First-principles data

| Compound | Case | Functional | Remark | Result |
|---|---|---|---|---|
| Si3Ge (P-4m2) with Pb on 4.17% of the Si sites (1.5×10²¹ cm⁻³) | ordered alloy, periodic array of neutral dopants, site beside 2 Si and 2 Ge, at the undoped r2SCAN lattice, site symmetry mm2, no spin-orbit coupling | LAK on r2SCAN geometries | not checked against measurements; another form is close in energy, and other methods may prefer it | change in energy with doping of the lowest level arising from valence band edge splitting 0.108 eV; lowest-sublevel spectral weight of the split valence band edge E_v 46 %; ΔE on doping of the 2nd-lowest split VBM level 0.162 eV; spectral weight (SW) of the second lowest of the levels split from the top of the valence band 45 % |
| cubic BN (F-43m) doped with Si on 6.25% of the N sites (5.3×10²¹ cm⁻³) | regular array of uncharged dopant atoms, r2SCAN-optimized cell of the undoped host, site point group -43m, spin-orbit effects omitted | r2SCAN | not checked against measurements; another form is close in energy, and other methods may prefer it; its carriers are neither clearly free nor bound; the valence band edge is ill-defined | shift of the lowest majority-spin VBM-derived level upon doping -0.786 eV; spectral weight of the lowest level of the split valence band edge (majority spin) 57 %; ΔE_VBM (doped − undoped, 2nd-lowest sublevel, maj. spin) 1.855 eV; spectral weight of the second-lowest-energy component of the split valence band maximum in the majority-spin channel 37 % |
| cubic SrTiO3 (Pm-3m) doped with W on 12.5% of the Ti sites (2.1×10²¹ cm⁻³) | neutral dopants arranged periodically, fixed undoped r2SCAN cell, without spin-orbit interaction | LAK on r2SCAN geometries | not checked against measurements | change in energy with doping of the lowest level arising from valence band edge splitting -0.421 eV; lowest-sublevel spectral weight of the split valence band edge E_v 33 %; ΔE on doping of the 2nd-lowest split VBM level -0.152 eV; spectral weight (SW) of the second lowest of the levels split from the top of the valence band 66 % |
| MgZnO2:Ge (Pmc2₁, No. 26) with Ge substituting for 3.12% of the Zn (6.6×10²⁰ cm⁻³) | ordered alloy, periodic neutral dopants, undoped r2SCAN lattice, site symmetry m, no SOC | r2SCAN | not checked against measurements; another form is close in energy, and other methods may prefer it | change in energy with doping of the lowest level arising from valence band edge splitting -0.210 eV; lowest-sublevel spectral weight of the split valence band edge E_v 15 %; ΔE on doping of the 2nd-lowest split VBM level -0.031 eV; spectral weight (SW) of the second lowest of the levels split from the top of the valence band 44 %; doping shift of the third-lowest level of the split valence-band edge 0.112 eV; spectral weight of level 3 (third-lowest in energy) of the split valence band edge 34 % |
| 4H-SiC (P63mc) doped with lead to 3.0×10²¹ cm⁻³ (6.25% of the carbon sites) | neutral dopant in a periodic supercell, hexagonal site with 4 Si neighbors, undoped r2SCAN lattice parameters, 3m site symmetry, without SOC | r2SCAN | not checked against measurements; the structure may be peculiar to so small a cell; another form is close in energy, and other methods may prefer it; the doped cell is a semimetal | change in energy with doping of the lowest level arising from valence band edge splitting -0.346 eV; lowest-sublevel spectral weight of the split valence band edge E_v 70 %; ΔE on doping of the 2nd-lowest split VBM level 3.273 eV; spectral weight (SW) of the second lowest of the levels split from the top of the valence band 12 % |
| 2H-WS2 (space group P63/mmc) with Si replacing 2.08% of the S atoms (7.7×10²⁰ cm⁻³) | periodically doped bulk layered solid, neutral dopants, cell held at the pristine r2SCAN+rVV10 size and shape, no spin-orbit interaction | HSE06 on r2SCAN+rVV10 geometries | not checked against measurements; the valence band edge is ill-defined | change in energy with doping of the lowest level arising from valence band edge splitting -0.241 eV; lowest-sublevel spectral weight of the split valence band edge E_v 58 %; ΔE on doping of the 2nd-lowest split VBM level 0.602 eV; spectral weight (SW) of the second lowest of the levels split from the top of the valence band 40 % |
| 4H-SiC (P63mc) with Tl on 6.25% of the C sites (3.0×10²¹ cm⁻³) | periodic array of neutral dopants, site beside 4 Si (hexagonal), at the undoped r2SCAN lattice, site symmetry 3m, no spin-orbit coupling | HSE06 on r2SCAN geometries | not checked against measurements; the structure may be peculiar to so small a cell; another form is close in energy, and other methods may prefer it | change in energy with doping of the lowest level arising from valence band edge splitting -0.324 eV; lowest-sublevel spectral weight of the split valence band edge E_v 72 %; ΔE on doping of the 2nd-lowest split VBM level 4.403 eV; spectral weight (SW) of the second lowest of the levels split from the top of the valence band 10 % |
| cubic SrTiO3 (Pm-3m) containing 6.2×10²⁰ cm⁻³ substitutional H on O sites (1.23% site fraction) | neutral dopants arranged periodically, fixed undoped r2SCAN cell, without spin-orbit interaction | r2SCAN | not checked against measurements | change in energy with doping of the lowest level arising from valence band edge splitting -0.252 eV; lowest-sublevel spectral weight of the split valence band edge E_v 12 %; ΔE on doping of the 2nd-lowest split VBM level -0.019 eV; spectral weight (SW) of the second lowest of the levels split from the top of the valence band 84 % |
| cubic SrTiO3 (Pm-3m) with Si on 6.25% of the Ti sites (1.0×10²¹ cm⁻³) | periodic array of neutral dopants, at the undoped r2SCAN lattice, no spin-orbit coupling | r2SCAN | not checked against measurements | change in energy with doping of the lowest level arising from valence band edge splitting -0.044 eV; lowest-sublevel spectral weight of the split valence band edge E_v 13 %; ΔE on doping of the 2nd-lowest split VBM level 0.074 eV; spectral weight (SW) of the second lowest of the levels split from the top of the valence band 85 % |
| 4H-SiC (P63mc) doped with oxygen to 1.3×10²¹ cm⁻³ (2.78% of the silicon sites) | neutral periodic dopants at a hexagonal site (4 C neighbours), undoped r2SCAN lattice, m site symmetry, no spin-orbit | TASK on r2SCAN geometries | not checked against measurements; another form is close in energy, and other methods may prefer it | minority-spin VB edge shift (doped − undoped), lowest split level -0.409 eV; spectral weight of the lowest minority-spin level formed by the splitting of the top of the valence band 11 %; ΔE_VBM (doped − undoped, 2nd-lowest sublevel, minority spin) -0.100 eV; spectral weight of the second-lowest VBM-derived level (minority spin) 8 %; minority-spin ΔE of the third-lowest split VBM level relative to the undoped VBM 0.038 eV; percentage spectral weight of the third-lowest split VBM level, minority spin 39 % |
| S-substituted SnO2 (P42/mnm, 1.04% of the O sublattice, dopant concentration 5.7×10²⁰ cm⁻³) | periodic array of neutral dopants, undoped r2SCAN lattice, site symmetry m, no SOC | TASK on r2SCAN geometries | not checked against measurements; another form is close in energy, and other methods may prefer it | change in energy with doping of the lowest level arising from valence band edge splitting -0.049 eV; lowest-sublevel spectral weight of the split valence band edge E_v 86 %; ΔE on doping of the 2nd-lowest split VBM level 0.404 eV; spectral weight (SW) of the second lowest of the levels split from the top of the valence band 10 % |
| ZnSe (F-43m) with P on 1.56% of the Se sites (3.4×10²⁰ cm⁻³) | periodic array of neutral dopants, at the undoped r2SCAN lattice, no spin-orbit coupling | TASK on r2SCAN geometries | not checked against measurements | change in energy with doping of the lowest level arising from valence band edge splitting -0.240 eV; lowest-sublevel spectral weight of the split valence band edge E_v 18 %; ΔE on doping of the 2nd-lowest split VBM level 0.101 eV; spectral weight (SW) of the second lowest of the levels split from the top of the valence band 81 % |
| Ti-doped 2H-WSe2 (P63/mmc, 12.5% of W sites substituted, 2.0×10²¹ cm⁻³) | periodically doped bulk layered solid, neutral dopants, cell held at the pristine r2SCAN+rVV10 size and shape, no spin-orbit interaction | LAK on r2SCAN+rVV10 geometries | not checked against measurements; its carriers are neither clearly free nor bound; the valence band edge is ill-defined | change in energy with doping of the lowest level arising from valence band edge splitting -0.659 eV; lowest-sublevel spectral weight of the split valence band edge E_v 15 %; ΔE on doping of the 2nd-lowest split VBM level 0.381 eV; spectral weight (SW) of the second lowest of the levels split from the top of the valence band 83 % |
| MgZnO2 (Pmc21) with Ge on 6.25% of the Mg sites (1.3×10²¹ cm⁻³) | ordered alloy, periodic array of neutral dopants, at the undoped r2SCAN lattice, no spin-orbit coupling | HSE06 on r2SCAN geometries | not checked against measurements; the valence band edge is ill-defined | change in energy with doping of the lowest level arising from valence band edge splitting -0.087 eV; lowest-sublevel spectral weight of the split valence band edge E_v 66 %; ΔE on doping of the 2nd-lowest split VBM level 0.225 eV; spectral weight (SW) of the second lowest of the levels split from the top of the valence band 22 % |
| 3C-SiC:Tl (F-43m, 1.56% of Si sites, [Tl] = 7.6×10²⁰ cm⁻³) | neutral dopants arranged periodically, fixed undoped r2SCAN cell, without spin-orbit interaction | TASK on r2SCAN geometries | not checked against measurements; its carriers are neither clearly free nor bound; the valence band edge is ill-defined | shift of the lowest majority-spin VBM-derived level upon doping -0.196 eV; spectral weight of the lowest level of the split valence band edge (majority spin) 49 %; ΔE_VBM (doped − undoped, 2nd-lowest sublevel, maj. spin) 0.199 eV; spectral weight of the second-lowest-energy component of the split valence band maximum in the majority-spin channel 47 % |
| In2O3 (Ia-3) with S on 4.17% of the O sites (1.9×10²¹ cm⁻³) | periodic array of neutral dopants, at the undoped r2SCAN lattice, no spin-orbit coupling | TASK on r2SCAN geometries | not checked against measurements | change in energy with doping of the lowest level arising from valence band edge splitting -0.152 eV; lowest-sublevel spectral weight of the split valence band edge E_v 14 %; ΔE on doping of the 2nd-lowest split VBM level -0.007 eV; spectral weight (SW) of the second lowest of the levels split from the top of the valence band 69 %; doping shift of the third-lowest level of the split valence-band edge 0.441 eV; spectral weight of level 3 (third-lowest in energy) of the split valence band edge 10 % |
| F-43m SiGe with [Zn_Ge] = 1.5×10²¹ cm⁻³ (6.25% of Ge sites) | ordered alloy, neutral dopants in a periodic supercell, undoped r2SCAN lattice parameters, without SOC | TASK on r2SCAN geometries | not checked against measurements | change in energy with doping of the lowest level arising from valence band edge splitting -0.934 eV; lowest-sublevel spectral weight of the split valence band edge E_v 12 %; ΔE on doping of the 2nd-lowest split VBM level 0.421 eV; spectral weight (SW) of the second lowest of the levels split from the top of the valence band 86 % |
| β-Ga2O3 (C2/m) with Tl on 1.67% of the Ga sites (6.3×10²⁰ cm⁻³) | periodic array of neutral dopants, site beside 6 O, at the undoped r2SCAN lattice, site symmetry m, no spin-orbit coupling | TASK on r2SCAN geometries | not checked against measurements; another form is close in energy, and other methods may prefer it | change in energy with doping of the lowest level arising from valence band edge splitting -0.130 eV; lowest-sublevel spectral weight of the split valence band edge E_v 8 %; ΔE on doping of the 2nd-lowest split VBM level -0.058 eV; spectral weight (SW) of the second lowest of the levels split from the top of the valence band 7 %; doping shift of the third-lowest level of the split valence-band edge 0.015 eV; spectral weight of level 3 (third-lowest in energy) of the split valence band edge 81 % |
| substitutional Ge_(1−x)Zn_x (Fd-3m, x = 3.12%, [Zn] = 1.4×10²¹ cm⁻³) | neutral dopants in a periodic supercell, undoped r2SCAN lattice parameters, without SOC, CBM taken at L | LAK on r2SCAN geometries | not checked against measurements | change in energy with doping of the lowest level arising from valence band edge splitting -0.909 eV; lowest-sublevel spectral weight of the split valence band edge E_v 10 %; ΔE on doping of the 2nd-lowest split VBM level 0.353 eV; spectral weight (SW) of the second lowest of the levels split from the top of the valence band 88 % |
| Bi-doped AlN (P63mc, 2.78% of N sites substituted, 1.3×10²¹ cm⁻³) | neutral dopants arranged periodically, fixed undoped r2SCAN cell, without spin-orbit interaction | LAK on r2SCAN geometries | not checked against measurements | change in energy with doping of the lowest level arising from valence band edge splitting -0.157 eV; lowest-sublevel spectral weight of the split valence band edge E_v 86 %; ΔE on doping of the 2nd-lowest split VBM level 1.690 eV; spectral weight (SW) of the second lowest of the levels split from the top of the valence band 8 % |
| substitutional Si_(1−x)Be_x (Fd-3m, x = 3.12%, [Be] = 1.5×10²¹ cm⁻³) | neutral dopants arranged periodically, fixed undoped r2SCAN cell, without spin-orbit interaction | TASK on r2SCAN geometries | not checked against measurements | change in energy with doping of the lowest level arising from valence band edge splitting -0.916 eV; lowest-sublevel spectral weight of the split valence band edge E_v 8 %; ΔE on doping of the 2nd-lowest split VBM level 0.370 eV; spectral weight (SW) of the second lowest of the levels split from the top of the valence band 91 % |
| MgZnO2 (Pmc21) with 6.25% of the Mg sites occupied by W (1.3×10²¹ cm⁻³) | ordered alloy, periodic neutral dopants, undoped r2SCAN lattice, site symmetry m, no SOC | HSE06 on r2SCAN geometries | not checked against measurements; another form is close in energy, and other methods may prefer it | shift of the lowest majority-spin VBM-derived level upon doping -0.227 eV; spectral weight of the lowest level of the split valence band edge (majority spin) 9 %; ΔE_VBM (doped − undoped, 2nd-lowest sublevel, maj. spin) -0.008 eV; spectral weight of the second-lowest-energy component of the split valence band maximum in the majority-spin channel 75 % |
| cubic SrTiO3 (Pm-3m) doped with H on 2.08% of the O sites (1.0×10²¹ cm⁻³) | neutral dopants arranged periodically, fixed undoped r2SCAN cell, without spin-orbit interaction | HSE06 on r2SCAN geometries | not checked against measurements | change in energy with doping of the lowest level arising from valence band edge splitting -0.259 eV; lowest-sublevel spectral weight of the split valence band edge E_v 15 %; ΔE on doping of the 2nd-lowest split VBM level -0.055 eV; spectral weight (SW) of the second lowest of the levels split from the top of the valence band 45 %; doping shift of the third-lowest level of the split valence-band edge -0.007 eV; spectral weight of level 3 (third-lowest in energy) of the split valence band edge 33 % |
| Si3Ge in the P-4m2 structure with 3.12% substitution of Ge by In (3.8×10²⁰ cm⁻³) | ordered alloy, neutral dopants in a periodic supercell, undoped r2SCAN lattice parameters, without SOC | r2SCAN | not checked against measurements | change in energy with doping of the lowest level arising from valence band edge splitting -0.410 eV; lowest-sublevel spectral weight of the split valence band edge E_v 15 %; ΔE on doping of the 2nd-lowest split VBM level 0.125 eV; spectral weight (SW) of the second lowest of the levels split from the top of the valence band 84 % |